With HISS, we obtain for a neutral gallium monovacancy (site 4 of 5) in a sheet of Ga5InTeSe5 (36-atom host supercell) (remark: doubtful) an electron affinity (EA) of 5.54 eV.